DFT results

the aqueous cleavage of the Si-O bond of Si(OH)2F-OSiH3 (a cluster model of SiO2) by H3PO4, 4 further explicit waters, etchant at 1 mol/L, associative path by ωB97M-V/SMD//B3LYP-D4 (remark: this method missed its lab check; the change with temperature is unreliable) -> Gibbs free energy of activation ΔG‡ at 80 °C for the greatest climb from the reactants or any previously reached minimum 75.3 kJ/mol, log10 of the Eyring rate constant per bond (s⁻¹) at 80 °C and 1 M etchant 1.7, Gibbs free energy of activation ΔG‡ at 160 °C for the greatest climb from the reactants or any previously reached minimum 92.2 kJ/mol, log10 of the Eyring rate constant per bond (s⁻¹) at 160 °C and 1 M etchant 1.8
oxidation of the Ge–Se bond in the GeSe cluster model GeH₂(OH)-SeGeH₃ by H₂O₂ in aqueous solution, 3 further explicit waters, etchant at 1 mol/L, multistep oxidation by ωB97M-V/SMD//B3LYP-D4 (remark: this method missed its lab check; the change with temperature is unreliable; B3LYP-D4 and ωB97M-V disagree, so the saddle may be misplaced; probably too high, as this functional overestimates saddles with a long O-O bond) -> Gibbs free energy of activation ΔG‡ at 80 °C for the greatest climb from the reactants or any previously reached minimum 153.3 kJ/mol, log10 of the Eyring rate constant per bond (s⁻¹) at 80 °C and 1 M etchant -9.8
HF₂⁻-mediated Ge–Si bond breaking with NH₄⁺ participation in the SiGe model compound Ge(OH)₃-SiH₃ in water, 3 further explicit waters, etchant at 1 mol/L, its parts already together, associative path by ωB97M-V/SMD//B3LYP-D4 (remark: this method missed its lab check; the change with temperature is unreliable; ωB97M-V's barriers for Ge and SiGe are far above those from measured etch rates) -> Gibbs free energy of activation ΔG‡ at 80 °C for the greatest climb from the reactants or any previously reached minimum 173.5 kJ/mol, log10 of the Eyring rate constant per bond (s⁻¹) at 80 °C and 1 M preassociated etchant -12.8
aqueous TaO(OH)₂-OTaO(OH)₂ + F⁻ reaction (Ta–O cleavage, Ta₂O₅ cluster model), no further explicit waters, etchant at 1 mol/L, a path on which the metal first binds the new group by ωB97M-V/SMD//B3LYP-D4 (remark: this method missed its lab check; the change with temperature is unreliable; the metal has fewer neighbors than in many solids, so may react far more easily than its film; the metal may hold too few waters; with so few waters the barrier may be far off; ωB97M-V's barriers on metals are below measured ones; forms with a further bridge, which can be much lower, were left out) -> Gibbs free energy of activation ΔG‡ at 80 °C for the greatest climb from the reactants or any previously reached minimum 83.8 kJ/mol, log10 of the Eyring rate constant per bond (s⁻¹) at 80 °C and 1 M etchant 0.5
reaction of Si(OH)F₂-OH with the HF₂⁻ ion in water that breaks the Si-O bond, 3 further explicit waters, etchant at 1 mol/L, associative path by ωB97M-V/SMD//B3LYP-D4 (remark: this method missed its lab check; the change with temperature is unreliable) -> Gibbs free energy of activation ΔG‡ at 80 °C for the greatest climb from the reactants or any previously reached minimum 31.5 kJ/mol, log10 of the Eyring rate constant per bond (s⁻¹) at 80 °C and 1 M etchant 8.2
the aqueous cleavage of the Mo-O bond of MoO2(OH)-OMoO2OH (a cluster model of MoO3) by HBr, 3 further explicit waters, etchant at 1 mol/L, its parts already together, a path on which the metal first binds the new group by ωB97M-V/SMD//B3LYP-D4 (remark: this method missed its lab check; the change with temperature is unreliable; the vibrations don't confirm a saddle; the metal has fewer neighbors than in many solids, so may react far more easily than its film; the metal may hold too few waters; ωB97M-V's barriers on metals are below measured ones; forms with a further bridge, which can be much lower, were left out) -> Gibbs free energy of activation ΔG‡ at 80 °C for the greatest climb from the reactants or any previously reached minimum 46.5 kJ/mol, log10 of the Eyring rate constant per bond (s⁻¹) at 80 °C and 1 M preassociated etchant 6.0
Ti-N bond-breaking reaction in wet etching of an oxidized titanium nitride surface (modeled as the cluster TiF₃-NH₂) by aqueous H₃PO₄, 3 further explicit waters, etchant at 1 mol/L, a path on which the metal first binds the new group by ωB97M-V/SMD//B3LYP-D4 (remark: this method missed its lab check; the change with temperature is unreliable; the metal has fewer neighbors than in many solids, so may react far more easily than its film; the metal may hold too few waters; ωB97M-V's barriers on metals are below measured ones) -> Gibbs free energy of activation ΔG‡ at 80 °C for the greatest climb from the reactants or any previously reached minimum 51.2 kJ/mol, log10 of the Eyring rate constant per bond (s⁻¹) at 80 °C and 1 M etchant 5.3, Gibbs free energy of activation ΔG‡ at 160 °C for the greatest climb from the reactants or any previously reached minimum 52.3 kJ/mol, log10 of the Eyring rate constant per bond (s⁻¹) at 160 °C and 1 M etchant 6.7
the aqueous cleavage of the Si-H bond of Si(SiH3)F2-H (a cluster model of silicon) by HF2⁻ with NH4⁺, 3 further explicit waters, etchant at 1 mol/L, its parts already together, associative path by ωB97M-V/SMD//B3LYP-D4 (remark: this method missed its lab check; the change with temperature is unreliable) -> Gibbs free energy of activation ΔG‡ at 80 °C for the greatest climb from the reactants or any previously reached minimum 42.8 kJ/mol, log10 of the Eyring rate constant per bond (s⁻¹) at 80 °C and 1 M preassociated etchant 6.5
H₃PO₄ attack on a Ti(OH)₃-OTi(OH)₃ cluster representing TiO₂ with Ti–O bond rupture in aqueous medium, 4 further explicit waters, etchant at 1 mol/L, a path on which the metal first binds the new group by ωB97M-V/SMD//B3LYP-D4 (remark: this method missed its lab check; the change with temperature is unreliable; a lower path may exist; the metal has fewer neighbors than in many solids, so may react far more easily than its film; the metal may hold too few waters; ωB97M-V's barriers on metals are below measured ones; forms with a further bridge, which can be much lower, were left out) -> Gibbs free energy of activation ΔG‡ at 80 °C for the greatest climb from the reactants or any previously reached minimum 46.7 kJ/mol, log10 of the Eyring rate constant per bond (s⁻¹) at 80 °C and 1 M etchant 6.0, Gibbs free energy of activation ΔG‡ at 160 °C for the greatest climb from the reactants or any previously reached minimum 47.3 kJ/mol, log10 of the Eyring rate constant per bond (s⁻¹) at 160 °C and 1 M etchant 7.3
the aqueous cleavage of the Si-C bond of SiF3-CH2NH2 (a cluster model of a low-k film, as made or after a plasma) by acid hydrolysis with H3O⁺, 3 further explicit waters, etchant at 1 mol/L, associative path by ωB97M-V/SMD//B3LYP-D4 (remark: this method missed its lab check; the change with temperature is unreliable) -> Gibbs free energy barrier at 80 °C (largest rise from the reactants or any preceding minimum, including off-path minima) 125.6 kJ/mol, log10 of the Eyring rate constant per bond (s⁻¹) at 80 °C and 1 M etchant -5.7, Gibbs free energy barrier at 160 °C (largest rise from the reactants or any preceding minimum, including off-path minima) 127.3 kJ/mol, log10 of the Eyring rate constant per bond (s⁻¹) at 160 °C and 1 M etchant -2.4
wet-etch step in which water, helped by H₃PO₄, breaks the Si-O bond of SiF₃-OH in aqueous solution, 3 further explicit waters, etchant at 1 mol/L, associative path by ωB97M-V/SMD//B3LYP-D4 (remark: this method missed its lab check; the change with temperature is unreliable) -> Gibbs free energy of activation ΔG‡ at 80 °C for the greatest climb from the reactants or any previously reached minimum 52.4 kJ/mol, log10 of the Eyring rate constant per bond (s⁻¹) at 80 °C and 1 M etchant 5.1, Gibbs free energy of activation ΔG‡ at 160 °C for the greatest climb from the reactants or any previously reached minimum 69.2 kJ/mol, log10 of the Eyring rate constant per bond (s⁻¹) at 160 °C and 1 M etchant 4.6
NH₂O⁻ etching step breaking the Si-H bond of SiH-H on an edge of a ten-atom silicon cage cluster (H-capped, (100)-face-like), aqueous, 3 further explicit waters, etchant at 1 mol/L, associative path by ωB97M-V/SMD//B3LYP-D4 (remark: this method missed its lab check; the change with temperature is unreliable) -> Gibbs free energy of activation ΔG‡ at 80 °C for the greatest climb from the reactants or any previously reached minimum 76.2 kJ/mol, log10 of the Eyring rate constant per bond (s⁻¹) at 80 °C and 1 M etchant 1.6